Simulation summary

## baddeleyite-type hafnium(IV) oxide, S-W pair (S_O–W_Hf)
HSE results
remark: some electrons of S_O–W_Hf(-4) may be the host's own; a level of S_O–W_Hf may be missing
net spin magnetic moment ms at defect charge -4: 0 μB